{"formula": "monoclinic HfO2", "sg": "No. 14", "case": "sulfur–nitrogen complex (S_O–N_i)", "xc": "HSE06 hybrid DFT", "remark": "S_O–N_i(+1) can rearrange into a lower defect; S_O–N_i can rearrange into a lower defect; a level of S_O–N_i may be missing", "metastable trap level Et − Ev (+/2+) [eV]": 1.67, "metastable trap depth Ec − Et (+/2+) [eV]": 4.02}
{"formula": "GaN", "case": "fluorine–fluorine complex (F_N–F_N)", "xc": "r2SCAN meta-GGA", "metastable trap level Et − Ev (3+/4+) [eV]": 0.89, "metastable trap level Et − Ev (2+/3+) [eV]": 0.56, "metastable trap level Et − Ev (+/2+) [eV]": 2.15, "metastable trap level Et − Ev (0/+) [eV]": 1.79}
{"formula": "monoclinic ZrO2", "sg": "No. 14", "case": "yttrium–fluorine complex (Y_Zr–F_i)", "xc": "HSE06 hybrid DFT", "remark": "Y_Zr–F_i(0) can rearrange into a lower defect; the host may rearrange around Y_Zr–F_i(0); Y_Zr–F_i can rearrange into a lower defect", "metastable trap level Et − Ev (−/0) [eV]": 2.10, "metastable trap depth Ec − Et (−/0) [eV]": 3.11}
{"formula": "theta-Al2O3", "case": "magnesium–hydrogen complex (Mg_Al–H_i)", "xc": "HSE06 hybrid DFT", "metastable trap level Et − Ev (−/0) [eV]": 6.08, "metastable trap depth Ec − Et (−/0) [eV]": 0.49, "metastable trap level Et − Ev (2−/−) [eV]": 3.87, "metastable trap depth Ec − Et (2−/−) [eV]": 2.70}
{"formula": "bixbyite In2O3", "case": "gallium–vacancy complex (Ga_In–V_In)", "xc": "r2SCAN meta-GGA", "metastable trap level Et − Ev (2−/−) [eV]": 1.60, "metastable trap level Et − Ev (3−/2−) [eV]": 1.31}
{"formula": "h-BN", "sg": "No. 194", "case": "beryllium–hydrogen complex (Be_B–H_i)", "xc": "HSE06 hybrid DFT", "metastable trap level Et − Ev (−/0) [eV]": 5.22, "metastable trap depth Ec − Et (−/0) [eV]": 0.33, "metastable trap level Et − Ev (2−/−) [eV]": 3.24, "metastable trap depth Ec − Et (2−/−) [eV]": 2.31}
{"formula": "α-quartz SiO2", "sg": "No. 154", "case": "arsenic–fluorine complex (As_Si–F_i)", "xc": "HSE06 hybrid DFT", "remark": "the host may rearrange around As_Si–F_i(-2)", "metastable trap level Et − Ev (2−/−) [eV]": 5.41, "metastable trap depth Ec − Et (2−/−) [eV]": 2.38}
{"formula": "β-Ga2O3", "case": "beryllium–carbon complex (Be_Ga–C_O)", "xc": "HSE06 hybrid DFT", "metastable trap level Et − Ev (3+/4+) [eV]": 1.45, "metastable trap depth Ec − Et (3+/4+) [eV]": 2.73, "metastable trap level Et − Ev (2+/3+) [eV]": 3.34, "metastable trap depth Ec − Et (2+/3+) [eV]": 0.84, "metastable trap level Et − Ev (+/2+) [eV]": 2.54, "metastable trap depth Ec − Et (+/2+) [eV]": 1.64}
{"formula": "anatase (TiO2)", "case": "nitrogen–nitrogen complex (N_O–N_O)", "xc": "r2SCAN meta-GGA", "remark": "N_O–N_O(+8) has rearranged away from the named sites; N_O–N_O(+8) may not be converged; a level of N_O–N_O may be missing", "metastable trap level Et − Ev (7+/8+) [eV]": 0.18}
{"formula": "HfZrO4", "sg": "Pc", "case": "Mg on Hf's site next to interstitial H, an ordered alloy", "xc": "r2SCAN meta-GGA", "remark": "the host may rearrange around Mg_Hf–H_i(+1)", "metastable trap level Et − Ev (0/+) [eV]": 0.25}
{"formula": "β-Si3N4", "case": "carbon–vacancy complex (C_Si–V_Si)", "xc": "HSE06 hybrid DFT", "remark": "the host may rearrange around C_Si–v_Si(-2); C_Si–v_Si can rearrange into a lower defect", "metastable trap level Et − Ev (3−/2−) [eV]": 3.63, "metastable trap depth Ec − Et (3−/2−) [eV]": 2.14}
{"formula": "InGaZnO4", "sg": "P2/m", "case": "N on O's site next to N on O's site, an ordered alloy", "xc": "HSE06 hybrid DFT", "metastable trap level Et − Ev (0/+) [eV]": 2.21, "metastable trap depth Ec − Et (0/+) [eV]": 0.77, "metastable trap level Et − Ev (−/0) [eV]": 2.09, "metastable trap depth Ec − Et (−/0) [eV]": 0.89}